{"formula": "AlCa₂Rh₃", "sg": "R3̄m", "case": "indium dopant on an aluminum site, 1 in 4", "xc": "MACE-MPA-0 (machine-learned potential)", "energy of substitution [eV]": 0.89}